First-principles data

Crystal  Space group  Case  Method  Result
KBe₂BO₃F₂  R32  -1.5% biaxial strain in the (10-10) plane  r2SCAN meta-GGA  E_strain 2.277 meV atom⁻¹; mean in-plane normal stress in the tension-positive convention -2.131 GPa
CuZnSb  Cmcm  -  rVV10  average volume per atom 20 Å^3/atom
NaIF₂  P6₃/mmc  -  DFT-LDA  average volume per atom 19 Å^3/atom
Zr₃FeRh₂  P4/mmm  -  HSE03  magnetic moment 0.4 Bohr magnetons per atom